Computed values

formula	system	method	remark	result
a-SiO$_{2}$ (normal density, bond-switching model)	one H2O molecule, at the minimum-energy site of one simulation cell, centre 2.62 Å from the closest atom of the guest-free glass, closest contact H···O = 2.00 Å	PBE0-D3(BJ) on r2SCAN+rVV10 geometries	not checked against measurements; the glass is a bond-switching model	incorporation energy E$_{inc}$ (free-gas reference, negative means bound) -0.44 eV
rearranged form of bare β-Si3N4(0001), after replacing 2 N by 3 O at 1.3 places per nm²	reaction 2 N(surface) + 3/2 O2(g) → 3 O(surface) + N2(g), 1.50 nm² cell	HSE06//r2SCAN+rVV10	not checked against measurements; a rebuilt layer, which a real surface needn't reach; its edge-sharing tetrahedra may be unusually reactive	mean reaction energy between zero coverage and this coverage -10.61 eV